{"formula": "orthorhombic CaCl2(100)/cubic CsPbF3(100)", "xc": "r²SCAN+rVV10", "work of interfacial separation [J/m^2]": 0.12, "d_min (film–substrate) [Å]": 3.42, "potential step due to the interface dipole [eV]": 0.53}
{"formula": "Ta(110) on CaO(110) (rock salt structure)", "xc": "r²SCAN+rVV10", "remark": "this method failed a lab check: a work of adhesion's change between two substrates", "work of separation (WoS) [J/m^2]": 2.38, "work of adhesion (capped at twice the metal surface energy) [J/m^2]": 2.38, "contact angle θ [°]": 100}
{"formula": "Pnma LaYO3(100) on P21/c Pb2O3(10-1)", "xc": "r²SCAN+rVV10 with HSE06 band edges", "Ev(film) - Ev(substrate) [eV]": -0.45, "Ec(film) - Ec(substrate) [eV]": 3.92}
{"formula": "tetragonal Ga2AsP(100) [zincblende (110)]/cubic BaSe(100)", "xc": "r²SCAN+rVV10", "work of interfacial separation [J/m^2]": 0.40, "d_min (film–substrate) [Å]": 2.55, "potential step due to the interface dipole [eV]": 1.50}
{"formula": "P6/mmm VB2(10-11) on P63/mmc Ru(10-10)", "xc": "r²SCAN+rVV10", "work of interfacial separation [J/m^2]": 4.75, "d_min (film–substrate) [Å]": 2.06, "CPD [eV]": -0.13}
{"formula": "F-43m ZnSe(110) on I-42d ZnGeAs2(110)", "xc": "r²SCAN+rVV10", "work of separation (WoS) [J/m^2]": 1.27, "closest approach of atoms across the junction [Å]": 2.39, "interface dipole barrier [eV]": -0.02}
{"formula": "cubic ScAl3(100)/tetragonal Mg2NF(001)", "xc": "r²SCAN+rVV10", "d_min (film–substrate) [Å]": 2.20, "potential step due to the interface dipole [eV]": 1.44}
{"formula": "tetragonal NiSi3P4(102) with a cubic ZnS(110) overlayer", "xc": "r²SCAN+rVV10 with HSE06 band edges", "Ev(film) - Ev(substrate) [eV]": -2.06, "Ec(film) - Ec(substrate) [eV]": 0.43}
{"formula": "tetragonal ThOSe(001) with an orthorhombic GeF2(011) overlayer", "xc": "r²SCAN+rVV10 with HSE06 band edges", "Ev(film) - Ev(substrate) [eV]": -1.31, "Ec(film) - Ec(substrate) [eV]": 2.52}
{"formula": "SiO2(100) (I-42d)/cubic Al(100)", "xc": "r²SCAN+rVV10", "remark": "this method missed its lab check", "out-of-plane high-frequency dielectric constant of the film": 2.20}
{"formula": "amorphous Zn0.6Sc0.4O1.2 on GaN", "xc": "r²SCAN", "remark": "a learned potential made the glass", "dielectric film density [g/cc]": 4.674, "ε∞ of the gate dielectric": 4.078}
{"formula": "hexagonal BaAg5(10-10)/tetragonal CuBSe2(110) Schottky contact", "xc": "r²SCAN+rVV10 with HSE06 band edges", "remark": "this method failed a lab check: a barrier's change between two metals on one substrate", "n-type barrier height [eV]": 1.25, "p-type barrier height [eV]": 1.10}
{"formula": "cubic CdS(111)A with an InSe(0001) (P6_3/mmc) overlayer", "xc": "r²SCAN+rVV10 with HSE06 band edges", "Ev(film) - Ev(substrate) [eV]": -0.22, "Ec(film) - Ec(substrate) [eV]": -1.21}
{"formula": "cubic CoCr2O4(111)/hexagonal MoTe2(0001)", "xc": "r²SCAN+rVV10", "work of interfacial separation [J/m^2]": 0.37, "d_min (film–substrate) [Å]": 2.72, "potential step due to the interface dipole [eV]": 0.52}
{"formula": "V2AlC on a Si(001) substrate", "xc": "r²SCAN", "interfacial energy [J/m^2]": 0.84}
{"formula": "tetragonal LaOBr(001)/cubic Au(100)", "xc": "r²SCAN+rVV10", "remark": "an idealized interface; this method failed its lab check", "reciprocal of the frozen-ion interface capacitance per unit area [m²/F]": 2.6, "interface contribution to EOT (frozen ions) [Å]": 0.9}
{"formula": "Co(0001) on LaInO3(100) (orthorhombic perovskite structure)", "xc": "r²SCAN+rVV10", "interface spacing [Å]": 1.40}
{"formula": "RuO2 on an AlGaN2(000-1) substrate", "xc": "r²SCAN with HSE06 band edges", "remark": "this method failed its lab check", "n-type barrier height [eV]": 3.75, "p-type barrier height [eV]": 0.43}
{"formula": "cubic Ta(110)/rhombohedral CuInO2(01-12)", "xc": "r²SCAN+rVV10", "remark": "this method failed a lab check: work of separation", "work of interfacial separation [J/m^2]": 2.94}
{"formula": "tetragonal Bi2O2Se(103)/cubic AgSbF6(110)", "xc": "r²SCAN+rVV10", "work of interfacial separation [J/m^2]": 0.51, "d_min (film–substrate) [Å]": 2.20, "potential step due to the interface dipole [eV]": -1.91}
{"formula": "Cmc21 Al4CO4(110) on P63mc AlN(10-10)", "xc": "r²SCAN+rVV10 with HSE06 band edges", "Ev(film) - Ev(substrate) [eV]": 0.11, "Ec(film) - Ec(substrate) [eV]": -0.32}
{"formula": "I23 Bi12GeO20(110) on R-3m KNdTe2(10-14)", "xc": "r²SCAN+rVV10 with HSE06 band edges", "remark": "4f levels left out", "Ev(film) - Ev(substrate) [eV]": -2.20}
{"formula": "Fm-3m HfN(100) on P3121 Te(10-10)", "xc": "r²SCAN+rVV10", "remark": "this method failed a lab check: work of separation", "work of interfacial separation [J/m^2]": 1.88}
{"formula": "La(111) on LaInO3(100) (orthorhombic perovskite structure)", "xc": "r²SCAN+rVV10", "remark": "the interface didn't stay intact; this method failed its lab check", "work of separation (WoS) [J/m^2]": 3.32, "work of adhesion (capped at twice the metal surface energy) [J/m^2]": 1.70, "contact angle θ [°]": 0}